Simulation summary

tetragonal Mg₃CdTe₄ in No. 115 by r²SCAN+rVV10 shifted to the HSE06 gap → onset of direct absorption at 1 per μm 2.81 eV, calculated onset above band gap 0.04 eV, onset of direct absorption at 10 per μm 3.55 eV, direct absorption at 589 nm 0.00 per μm, efficiency of an ideal solar cell 0.5 μm thick by direct absorption 6.8 %
monoclinic Ac₂CdCl₈ in No. 12 by r²SCAN+rVV10 → volume 28 Å³/atom
orthorhombic Ba₂HgS₅ in No. 62 by hybrid DFT (HSE06) → calculated least direct gap 2.67 eV, calculated band gap with spin-orbit coupling 2.66 eV, calculated least direct gap with spin-orbit coupling 2.66 eV
monoclinic K₃Ho₂YSe₆ in No. 12 by r²SCAN+rVV10 shifted to the HSE06 gap → refractive index at 589 nm (perpendicular to the ab plane) 2.30, refractive index at 589 nm (along a) 2.46, refractive index at 589 nm (along b) 2.46
orthorhombic Ba₅P₂OS in No. 36 by hybrid DFT (HSE06) → calculated band gap 1.2 eV
LaRuIn2 in Cmcm by DFT (r2SCAN) → elastic constant (C11) 123 GPa, elastic constant (C12) 36.8 GPa, elastic constant (C13) 83.8 GPa, elastic constant (C22) 130 GPa, elastic constant (C23) 56.0 GPa, elastic constant (C33) 84.3 GPa
monoclinic La₆AsP₃Se₂ in No. 12 by r²SCAN+rVV10 → mean Bader basin volume (La) 22.8 Å³, mean Bader basin volume (As) 35.1 Å³, mean Bader basin volume (P) 32.6 Å³, mean Bader basin volume (Se) 33.6 Å³
Sr2Pt3InGa4 in P-4m2 by DFT (r2SCAN) → resistivity times mean free path along worst axis 36.9 ×10⁻¹⁶ Ω m²
Cu3(P2O7)2 in P-1 by DFT (r2SCAN) → distance to the next valence band of its spin 0.38 eV
orthorhombic CaPdIn₄ in No. 51 by DFT (r2SCAN) → interband ε2 (3 eV) 9.8, interband ε2 (5 eV) 4.7
Cu5Zn in Amm2 by DFT (r2SCAN) → resistivity times mean free path along worst axis 9.29 ×10⁻¹⁶ Ω m²
Sc5AgIn6 in Immm by DFT (r2SCAN) → mean Bader charge (Sc) 1.31 e, mean Bader charge (Ag) -0.52 e, mean Bader charge (In) -1.00 e
Au2ZnIn in P21/m by DFT (r2SCAN) → elastic constant (C44) 3.0 GPa, elastic constant (C55) 17.4 GPa, elastic constant (C66) 28.5 GPa, elastic constant (C15) -2.6 GPa, elastic constant (C25) 5.0 GPa, elastic constant (C35) 3.7 GPa
Fr2NaCoH6 in P-3m1 by r²SCAN shifted to the HSE06 gap → refractive index at 589 nm (across c) 1.78, refractive index at 589 nm (along c) 1.75
triclinic Se₂S in No. 1 by r²SCAN+rVV10 → electron density of states mass 0.89 m_e, effective density of conduction states at 300 K 2.1e+19 per cm³, distance to the next conduction band 0.23 eV, hole mass 1.5 m_e, hole density of states mass 3.4 m_e, effective density of valence states at 300 K 1.6e+20 per cm³
monoclinic NiPd₂Te₆ in No. 12 by hybrid DFT (HSE06) → calculated band gap 0.0 eV
RbAgSnCl6 in P-31c by r²SCAN+rVV10 → formation energy -1.4 eV/atom
monoclinic Zr₈Te₂S in No. 12 by DFT (r2SCAN) → electrons per atom (filled shells, Zr 4d) 3.2, band centre from the Fermi level (filled shells, Zr 4d) -1.75 eV, electrons per atom (filled shells, Te 5s) 1.6, band centre from the Fermi level (filled shells, Te 5s) -13.18 eV, electrons per atom (filled shells, Te 5p) 4.2, band centre from the Fermi level (filled shells, Te 5p) -5.13 eV
monoclinic PdAu₂Ga₄ in No. 12 by DFT (r2SCAN) → volume 18 Å³/atom
monoclinic Li₂ThSnSe₄ in No. 10 by r²SCAN+rVV10 → formation energy -1.4 eV/atom
La2Ru3Ga5 in Ibam by DFT (r2SCAN) → electrons per atom (filled shells, Ga 4s) 1.1, band centre from the Fermi level (filled shells, Ga 4s) -6.32 eV, electrons per atom (filled shells, Ga 4p) 2.0, band centre from the Fermi level (filled shells, Ga 4p) -2.83 eV
tetragonal Cs₄PtS in No. 123 by DFT (r2SCAN) → gap slope with pressure 65.2 meV/GPa, calculated gap slope with log volume -0.96 eV, calculated least direct gap slope with log volume -0.96 eV, hydrostatic bulk modulus 14.7 GPa
monoclinic La₃Ge₄Si₂ in No. 12 by DFT (r2SCAN) → colour CIELAB (L*) 83, colour CIELAB (a*) -2, colour CIELAB (b*) 10, colour CIELAB (C*) 10
cubic HfIrPdIn in No. 216 by DFT (r2SCAN) → absorption of a small sphere in water (400 to 700 nm) 15 μm²/μm³, absorption of a small sphere in water (700 to 1350 nm) 9.3 μm²/μm³